First-principles data

MACE-MPA-0 (machine-learned potential) run on ScRbSiO₄ in P6₃, #173 finished: modulus of rigidity (Hill average) = 22.88 GPa, VRH Young's modulus = 57.21 GPa, stiffness matrix element C11 = 67.76 GPa, stiffness matrix element C12 = 23.00 GPa, stiffness matrix element C13 = 18.17 GPa, stiffness matrix element C33 = 91.08 GPa
PET-OMAD-S+D3(BJ) (machine-learned potential) run on ordered CdSe₀.₂₅Te₀.₇₅ in Pmm2, #25 finished: modulus of rigidity (Hill average) = 12.80 GPa, VRH Young's modulus = 35.26 GPa, Poisson's ratio (Voigt–Reuss–Hill average) = 0.377, longitudinal wave velocity of the polycrystalline aggregate = 3.280 km s⁻¹, isotropic aggregate VS = 1.459 km s⁻¹, elastic Debye temperature θD = 155.3 K
PET-OMat-S (machine-learned potential) run on BaZrGa6 in P4/mmm finished: modulus of rigidity (Hill average) = 29.71 GPa, VRH Young's modulus = 75.54 GPa, stiffness matrix element C11 = 88.82 GPa, stiffness matrix element C12 = 46.91 GPa, stiffness matrix element C13 = 35.45 GPa, stiffness matrix element C33 = 84.11 GPa
PET-OMAD-S (machine-learned potential) run on Ga₃PAs₂ in P3m1, #156 finished: modulus of rigidity (Hill average) = 38.75 GPa, VRH Young's modulus = 97.75 GPa, stiffness matrix element C11 = 128.4 GPa, stiffness matrix element C12 = 42.79 GPa, stiffness matrix element C13 = 33.89 GPa, stiffness matrix element C33 = 136.7 GPa
SevenNet-l3i5 (machine-learned potential) run on PtIrCs₄F₁₂ in P-3m1, #164 finished: modulus of rigidity (Hill average) = 5.43 GPa, VRH Young's modulus = 14.59 GPa, stiffness matrix element C11 = 33.38 GPa, stiffness matrix element C12 = 14.56 GPa, stiffness matrix element C13 = 8.97 GPa, stiffness matrix element C33 = 17.50 GPa
GGA-PBEsol run on Zr₂SnBaO₆ in Pmm2, #25 finished: modulus of rigidity (Hill average) = 64.62 GPa, VRH Young's modulus = 167.1 GPa, Poisson's ratio (Voigt–Reuss–Hill average) = 0.292, longitudinal wave velocity of the polycrystalline aggregate = 6.002 km s⁻¹, isotropic aggregate VS = 3.250 km s⁻¹
PET-OMat-S (machine-learned potential) run on half-Heusler BiPtLu in F-43m, #216 finished: modulus of rigidity (Hill average) = 43.70 GPa, VRH Young's modulus = 113.7 GPa, stiffness matrix element C11 = 145.4 GPa, stiffness matrix element C12 = 69.66 GPa, stiffness matrix element C44 = 48.09 GPa, Poisson's ratio (Voigt–Reuss–Hill average) = 0.300
MACE-MPA-0 (machine-learned potential) run on SnTiMn₂O₆ in R3, #146 finished: modulus of rigidity (Hill average) = 64.50 GPa, VRH Young's modulus = 170.9 GPa, stiffness matrix element C11 = 279.8 GPa, stiffness matrix element C12 = 143.2 GPa, stiffness matrix element C13 = 107.9 GPa, stiffness matrix element C33 = 213.5 GPa